DFT results

LiNbTe<sub>2</sub> (space group P6<sub>3</sub>/mmc)
functional: DFT-r2SCAN
density: 6.42 g/cm3
energy above the convex hull of competing phases: 21 meV/atom
E<sub>coh</sub>: 3.91 eV per atom

ZnAl2S4 (space group Fd-3m)
functional: r2SCAN+rVV10
density: 3.30 g/cm3
energy above the convex hull of competing phases: -39 meV/atom
E<sub>coh</sub>: 4.29 eV per atom
measured: density 3.306 g/cm³ (spinel, calculated from lattice parameter)

YPd<sub>2</sub>As<sub>2</sub> (space group I4/mmm)
functional: DFT-r2SCAN
density: 8.09 g/cm3
energy above the convex hull of competing phases: 100 meV/atom
density of states at the Fermi level: 0.25 per eV per atom

Cs<sub>3</sub>Sn<sub>2</sub>Br<sub>9</sub> (space group Pnma)
functional: r2SCAN+rVV10
density: 4.48 g/cm3
energy above the convex hull of competing phases: 19 meV/atom
E<sub>coh</sub>: 3.02 eV per atom

InMo<sub>6</sub>Se<sub>8</sub> Chevrel phase
functional: DFT-r2SCAN
density: 6.74 g/cm3
energy above the convex hull of competing phases: 32 meV/atom
E<sub>coh</sub>: 4.34 eV per atom
density of states at the Fermi level: 0.63 per eV per atom

Li2CoO3 (space group Cmc21)
functional: r2SCAN+U
density: 3.14 g/cm3
energy above the convex hull of competing phases: 131 meV/atom

CsSi<sub>4</sub>(SeH)<sub>3</sub>Se<sub>7</sub> (space group P-1)
functional: r2SCAN+rVV10
density: 3.67 g/cm3
energy above the convex hull of competing phases: 15 meV/atom
E<sub>coh</sub>: 3.50 eV per atom

Ba2TaN3 (space group C2/c)
functional: r2SCAN+rVV10
density: 6.91 g/cm3
energy above the convex hull of competing phases: -259 meV/atom
E<sub>coh</sub>: 5.90 eV per atom

Ti2NbB4 (space group Immm)
functional: DFT-r2SCAN
density: 5.54 g/cm3
energy above the convex hull of competing phases: 35 meV/atom
E<sub>coh</sub>: 6.72 eV per atom
density of states at the Fermi level: 0.29 per eV per atom

Sr<sub>2</sub>Bi<sub>2</sub>ICl (space group P4/nmm)
functional: rev-vdW-DF2
density: 6.37 g/cm3
energy above the convex hull of competing phases: 35 meV/atom
density of states at the Fermi level: 0.16 per eV per atom

diiodine pentoxide (space group P2<sub>1</sub>/c)
functional: r2SCAN+D4
density: 5.20 g/cm3
energy above the convex hull of competing phases: -61 meV/atom
measured: density 4.98 g/cm³ (298 K)

CaBe<sub>2</sub>Ge<sub>2</sub> (space group I4/mmm)
functional: r2SCAN+rVV10
density: 4.26 g/cm3
energy above the convex hull of competing phases: 34 meV/atom
E<sub>coh</sub>: 3.93 eV per atom
density of states at the Fermi level: 0.20 per eV per atom
measured: CaBe2Ge2 (CaBe2Ge2 type, P4/nmm): density 4.21 g/cm³ (X-ray diffraction)

Rb<sub>3</sub>CuTiSe<sub>4</sub> (space group P2/c)
functional: DFT-r2SCAN
density: 3.80 g/cm3
energy above the convex hull of competing phases: 33 meV/atom
E<sub>coh</sub>: 3.59 eV per atom

MgTl<sub>2</sub> (space group I4/mmm)
functional: DFT-r2SCAN
density: 9.10 g/cm3
E<sub>coh</sub>: 1.94 eV per atom
density of states at the Fermi level: 0.40 per eV per atom

SrCaTi<sub>2</sub>O<sub>6</sub> (space group Ama2)
functional: DFT-r2SCAN
density: 4.57 g/cm3
energy above the convex hull of competing phases: 14 meV/atom
E<sub>coh</sub>: 6.47 eV per atom

TiSCl (space group Pmmn)
functional: vdW-DF3-opt2
density: 3.32 g/cm3
energy above the convex hull of competing phases: 14 meV/atom
density of states at the Fermi level: 0.51 per eV per atom

BaAlSn (space group P3m1)
functional: DFT-r2SCAN
density: 4.81 g/cm3
energy above the convex hull of competing phases: 14 meV/atom
E<sub>coh</sub>: 3.53 eV per atom
density of states at the Fermi level: 0.44 per eV per atom

TbSiBO5 (space group P21/c)
functional: DFT-r2SCAN
density: 5.45 g/cm3
energy above the convex hull of competing phases: 1 meV/atom

ThCoSi (space group P6<sub>3</sub>/mmc)
functional: DFT-r2SCAN
density: 9.17 g/cm3
E<sub>coh</sub>: 5.72 eV per atom
density of states at the Fermi level: 0.749 per eV per atom

(SCl<sub>2</sub>)(I<sub>2</sub>) (space group C2/c)
functional: rev-vdW-DF2
density: 3.47 g/cm3

LiPaF6 (space group Fm-3m)
functional: DFT-r2SCAN
density: 4.19 g/cm3
energy above the convex hull of competing phases: 15 meV/atom
E<sub>coh</sub>: 5.48 eV per atom

RbSrAu4 (space group P6/mmm)
functional: DFT-r2SCAN
density: 9.50 g/cm3
E<sub>coh</sub>: 3.25 eV per atom
density of states at the Fermi level: 0.248 per eV per atom

Zr<sub>3</sub>MoC<sub>4</sub> (space group R-3m)
functional: DFT-r2SCAN
density: 7.06 g/cm3
energy above the convex hull of competing phases: 59 meV/atom
E<sub>coh</sub>: 7.38 eV per atom
density of states at the Fermi level: 0.26 per eV per atom

Ti<sub>2</sub>Ta (space group P6/mmm)
functional: DFT-PBEsol
density: 9.05 g/cm3
density of states at the Fermi level: 1.29 per eV per atom